DFT results

r²SCAN+U run on Cu3Fe3Sc5CrO15 in P31m, No. 157 finished: cell volume per atom = 11.8 Å^3/atom
r²SCAN+rVV10 run on Ge3As2Se3 in P2_1, No. 4 finished: cell volume per atom = 24.9 Å^3/atom